According to r²SCAN+rVV10, a V₂WO₈(001) slab (space group Pmmn, #59) has an ionization energy of 8.64 eV.
According to r2SCAN meta-GGA, a CuAu-ordered CuAlSe₂(001) slab has an ionization energy of 4.81 eV.
According to r2SCAN meta-GGA, the (110) surface of Ag2ScInS4 (space group Imma) has an ionization energy of 5.61 eV.
At the r²SCAN+rVV10 level, a BaPrCuS₃(130) slab (space group Cmcm, #63) (remark: 4f levels left out) shows an ionization energy of 4.02 eV.
According to r²SCAN+rVV10, a Sr₂PdO₃(001) slab (space group Immm, #71) has an ionization energy of 3.01 eV.
According to r2SCAN meta-GGA, a Cs₆MgTl₆Sn₆(101̄1) slab (space group R3̄, #148) has an ionization energy of 2.08 eV.
According to r2SCAN meta-GGA, an Y₃Ta₃NiOsIr₄Sb₆(010) slab (space group Pmm2, #25) (spin-paired calculation) has an ionization energy of 3.83 eV.
At the r²SCAN+rVV10 level, a MgSb₂S₄(001) slab (space group Pnma, #62) shows an ionization energy of 6.12 eV.
At the r2SCAN meta-GGA level, a TiO₂(100) slab (space group Pbcn, #60) shows an ionization energy of 8.09 eV. Experiment gives TiO2 (phase not stated) an ionisation energy of 7.3 eV.
At the r²SCAN+rVV10 level, the (11-20) surface of Cs3AsTe3 (space group R3m) shows an ionization energy of 3.07 eV.
According to r2SCAN meta-GGA, an Y₂Sc₄O₉(112̄0) slab (space group P6₃cm, #185) has an ionization energy of 5.93 eV.
According to r2SCAN meta-GGA, a HgZn₂Te₃(110) slab (space group Cmc2₁, #36) has an ionization energy of 5.36 eV.